DFT results

Within r²SCAN, TiYLaO5 (space group P21/c, monoclinic) is found to have an atomic volume of 14.2 A^3/atom.
Within PBEsol+DMFT at 600 K with a fixed double counting, paramagnetic, NbZr5C5 (space group C2/m, monoclinic) is found to have a DMFT gap in the paramagnetic phase of 0.0 eV, a DMFT mass renormalization of 1.00, a Sommerfeld coefficient γ per formula unit from DMFT of 7.8 mJ/(mol K²), a largest instantaneous local magnetic moment along one axis from DMFT of 1.65 μ_B and a maximum persistent local moment μ_loc (one Cartesian component, paramagnetic DMFT) of 0.00 μ_B.
Within r²SCAN, the (121) surface of ZnAl2S4 (space group I-4) is found to have a specific surface energy of 0.77 J m⁻².
W2Ag2O7 (space group Cmc21, orthorhombic) was studied in HSE06, where its net magnetization equals 0.00 μ_B/atom.
Within r²SCAN+rVV10, BiLa2S5 (space group P-1, triclinic) is found to have a calculated band gap Eg of 1.01 eV.
SnZn4O5 (space group Pca21, orthorhombic) was studied in r²SCAN+rVV10, where its atomic volume equals 13.6 A^3/atom.
Within G0W0 from r²SCAN, MgB2O4 (space group C2/c, monoclinic) is found to have a calculated difference between the direct and fundamental G0W0 band gaps without excitonic effects of 0.25 eV.
Within HSE06, PbCdNi2 (space group Fm-3m, cubic) is found to have a calculated band gap Eg of 0.00 eV.
Within r²SCAN+rVV10, the (120) surface of VKO3 (space group Pbcm, orthorhombic) is found to have a specific surface energy of 0.39 J m⁻².
The (01-12) surface of PdTe6O13 (space group R-3) was studied in r²SCAN+rVV10, where its specific surface energy equals 0.65 J m⁻².
Within the free ion's multiplets, SmS (space group Fm-3m, cubic) is found to have an effective paramagnetic moment μ_eff of the isolated f-electron ion at 300 K of 1.6 μ_B.
CuLiS (space group F-43m, cubic) was studied in r²SCAN+rVV10, where its crystal density equals 4.08 g/cm³, its energy relative to the most stable decomposition products equals 33 meV/atom and its cohesive energy equals 3.78 eV per atom.
GaBr2 (space group C2/m, monoclinic) was studied in r²SCAN+rVV10, where its atomic volume equals 31.2 A^3/atom.
Co2CsO4 (space group I-4, tetragonal) was studied in r²SCAN+U, where its calculated direct band gap equals 1.54 eV.
Within r²SCAN+rVV10, Au3Mn2Sb3 (space group F-43m, cubic) (remark: the magnetic order is undecided) is found to have a maximum local magnetic moment of 4.39 μ_B, a saturation magnetisation μ_0M_s of 0.63 T, a Fermi-level spin polarization magnitude of 20 % and an energy gain of the FM state over the most stable alternative spin configuration of 3 meV per magnetic atom.
Within r²SCAN+U, WCrO3 (space group R-3, rhombohedral) is found to have a bulk elastic modulus of 211 GPa.